| Compound | Space group | System | Functional | Remark | Result |
|---|---|---|---|---|---|
| beta-gallia | #12 | Zn_Ga–Li_Ga, lowest formation energy configuration for each q | HSE06 | the supercell may bias an open shell's anisotropy; not checked against measurements | slope of the defect formation energy versus biaxial strain in the (001) plane (tensile positive) for charge state 0 -249 meV/%; dE_f/dε (uniaxial stress ∥ [100], tensile ε > 0, q = 0) -158 meV/% |
| theta-aluminium oxide | - | Hᵢ–Hf_Al, lowest formation energy configuration for each q | DD-r2SCAN | the supercell may bias an open shell's anisotropy; not checked against measurements | linear strain dependence of the formation energy under in-plane biaxial tension on (001), defect charge -1, Fermi level pinned at the valence band edge -287 meV/%; strain derivative of the defect formation energy under uniaxial tension along [100], charge state -1, Fermi level at the VBM -60 meV/% |
| α-quartz silicon dioxide | #154 | Sn_Si–B_Si, lowest formation energy configuration for each q | r2SCAN | the supercell may bias an open shell's anisotropy; not checked against measurements | slope of the defect formation energy versus biaxial strain in the (001) plane (tensile positive) for charge state 0 12 meV/%; lowest slope of formation energy vs. tensile strain among defect orientations, uniaxial stress along [100], charge 0 -22 meV/%; strain derivative of the defect formation energy for uniaxial stress along [100] (tensile strain positive), charge state 0, maximum over defect orientations 45 meV/% |
| monoclinic HfO2 | P21/c | Ti on Hf's site next to a vacancy of O, in its lowest form at each charge | DD-r2SCAN | the supercell may bias an open shell's anisotropy; not checked against measurements | slope of the defect formation energy versus biaxial strain in the (001) plane (tensile positive) for charge state 0 52 meV/%; dE_f/dε (uniaxial stress ∥ [100], tensile ε > 0, q = 0) 5 meV/% |